Computed values

Crystal & Space group & Functional & B$_0$ [GPa] \\
\hline
Hf$_5$W$_3$O$_{19}$ & C2 & r2SCAN & 129 \\
Nb$_4$VS$_4$ & C2/m & r2SCAN & 114 \\
Co$_2$TaSbO$_6$ & R3 & r2SCAN+U+rVV10 & 154 \\
Ba$_7$AgAl$_{17}$Se$_{32}$ & P1 & r2SCAN & 30 \\
Hf$_{15}$RuO$_{32}$ & P1 & r2SCAN & 218 \\
monoclinic ErCo3Si2 & C2/m & r2SCAN & 145 \\
La$_6$Rh$_5$ & P-31m & r2SCAN & 69 \\
Mg$_2$As$_2$O$_7$ & P2$_1$/c & r2SCAN & 106 \\